Task: estimate the r2SCAN result for the Si–Sn complex (Si_Hf–Sn_Hf) in monoclinic HfO2 [P21/c] (charge -2, C1 symmetry, atom: the defect's Si, with 4 O as neighbours) (remark: the structure may be metastable in r2SCAN).
Answer: largest eigenvalue of the on-site force-constant matrix (all other atoms held fixed) 39.7 eV/Å², on-site IFC (intermediate axis, other atoms fixed) 36.6 eV/Å² and smallest eigenvalue of the on-site force-constant matrix with all other atoms held fixed 31.8 eV/Å²

Q: What does r2SCAN ΔSCF give for a Zr atom (bonded to 6 O at 2.07 to 2.24 Å and 1 N at 2.71 Å; 2.7 Å into the amorphous ZrO2 from the electrode's outer plane) in a stack of amorphous ZrO2 between TiN(001) electrodes with 5.2 more O per nm² (remark: atoms' shifts narrowly missed their lab check; one small model of the interface; the oxide's binding energies are probably too high)?
A: The shift in Zr 3d core-electron binding energy (CEBE) on going from ZrF4 gas (vacuum-level zero) to the solid (Fermi-level zero) is -8.96 eV.

Task: estimate the ωB97M-V//ωB97X-D3(BJ) result for gaseous SeO(OH) (name: hydroxooxoselenium).
Answer: E(cation, optimized) − E(cation, neutral geometry) -0.25 eV and anion relaxation energy (E_relaxed − E_neutral geometry) -0.32 eV

Task: estimate the PBEsol result for bulk diffusion of Cu in fcc Al (remark: the same calculation in r2SCAN missed its lab check).
Answer: relative energy of substitutional Cu, referenced to the most stable Cu state there 0.00 eV and energy of the Cu–vacancy pair on the Al lattice sites above the Cu ground-state configuration there 0.75 eV